Calculated properties

| Crystal | Symmetry | System | Functional | Remark | Result |
|---|---|---|---|---|---|
| Sr<sub>2</sub>Pt<sub>2</sub>Cd | Immm | - | r2SCAN | - | density of states within about 0.2 eV of the Fermi level 0.418 states/eV per atom; Drude plasma energy (mean over directions) 4.664 eV; resistivity times mean free path, ρλ (mean over directions) 16.15 10⁻¹⁶ Ω m² |
| Mg2Sc6C | Fm-3m | - | r²SCAN+rVV10 | - | density of states within about 0.2 eV of the Fermi level 0.987 states/eV per atom |
| Ni<sub>2</sub>CuAl<sub>4</sub> | I4/mmm | - | SevenNet-l3i5 (machine-learned potential) | without LO-TO splitting | top optical phonon 387 cm-1 |
| ScAl<sub>2</sub>N<sub>3</sub> | I-4m2 | under 5 GPa pressure | r2SCAN | - | lowest optical phonon at the zone centre (negative if imaginary) 214.6 cm⁻¹; mean lattice thermal conductivity at 300 K 102.8 W/(m K); lattice thermal conductivity across the c axis at 300 K 129.3 W/(m K); mean lattice thermal conductivity at 300 K with a single isotope of each element 102.8 W/(m K) |
| Zr<sub>6</sub>CuAg | Pm-3 | - | EAM (force field) | without LO-TO splitting | top optical phonon 301 cm-1 |
| Ca<sub>2</sub>AgCd | P4/mmm | - | PBEsol | - | energy of formation -0.30 eV/atom |
| Na<sub>4</sub>BeAs<sub>2</sub> | R-3m | - | r²SCAN+D3(BJ) | doubtful: it includes the strain energy of another functional's geometry | energy of formation -0.52 eV/atom |
| ordered Sr<sub>0.5</sub>Ca<sub>0.5</sub>Br | R-3m | ε = +3% along [1-100], all other strain components zero | BLYP | without LO-TO splitting | top optical phonon 166 cm-1 |